First-principles data

Within WC, Fr2MoAgBr6 [Fm-3m] is found to have a net moment of 0.30 μB per atom. Within r²SCAN+rVV10, MnGa [Cmcm] (sheared by +2.4% between the [100] and [010] axes) is found to have a net moment of 1.66 μB per atom.